First-principles data

Q: What does DFT-PBE give for L12 Ni$_{3}$Fe (Pm-3m)?
A: The density of electronic states g(E) within roughly 0.2 eV on either side of the Fermi level is 0.727 states/eV per atom, the mean Fermi velocity ⟨v$_{F}$⟩ is 3.348 10⁵ m/s, the spin polarization ratio near the Fermi energy is -59.65 % and the largest local spin magnetic moment μ$_{spin}$ is 2.939 μB.
In experiments on it, the ordered moment is 3 μB (for Fe, ordered alloy, approximate value, neutron scattering).